Simulation summary

Q: What does r²SCAN give for the (101) surface of Ta5Ru (C2/m, #12)?
A: The E_vac − EF is 4.7 eV.